| Crystal | System | Functional | Remark | ¹⁷O quadrupole coupling C_Q (eQV_zz/h) [MHz] |
|---|---|---|---|---|
| amorphous InGaZnO4 of low density (5.53 g/cm³) | O atom (bonded to 1 In and 2 Ga; 3.79 Å from the defect) at an O vacancy holding two H (charge +2; as one H on metal and a hydroxyl; the missing O was bonded to 2 In, 1 Ga and 1 Zn; nearest metals Ga at 1.7 Å, Zn at 2.0 Å, In at 2.6 Å, In at 2.9 Å and Ga at 3.1 Å) | HSE06 on r²SCAN geometries | such values missed their lab check; a learned potential made the glass | 5.69 |